DFT results

Lu₅ScGa₁₀O₂₄ (#120) by DFT (r2SCAN) → volume per atom 11 Å³ per atom
RbNaZnO₂ (#15) by DFT (r2SCAN) → volume per atom 16 Å³ per atom
Al₁₂As (#166) by DFT (r2SCAN) → volume per atom 16 Å³ per atom
Ti₂ON₂ (#15) by DFT (r2SCAN) → volume per atom 10 Å³ per atom